Computed values

| compound | case | method | result |
|---|---|---|---|
| Hf0.75Zr0.25O2, tetragonal, S.G. P42/nmc, 6.25% of cation sites occupied by Ti | stress-free, Hf23Zr7Ti2O64 SQS supercell, one configuration | r2SCAN+rVV10 | mean Ti charge state from Bader partitioning, positive for electron loss 2.33 e; mean Hf charge state from Bader partitioning, positive for electron loss 2.74 e; mean Zr charge state from Bader partitioning, positive for electron loss 2.70 e; mean O charge state from Bader partitioning, positive for electron loss -1.35 e |
| Ti:HfO2 in the non-polar Pbcn phase, 12.5% Ti on cation sites | film constrained in plane to the (111) net of the polar phase, biaxially strained by +2%, own lowest-energy orientation, alloy modeled by one Hf28Ti4O64 SQS | r2SCAN+rVV10 | mean Ti charge state from Bader partitioning, positive for electron loss 2.38 e; mean Hf charge state from Bader partitioning, positive for electron loss 2.74 e; mean O charge state from Bader partitioning, positive for electron loss -1.35 e |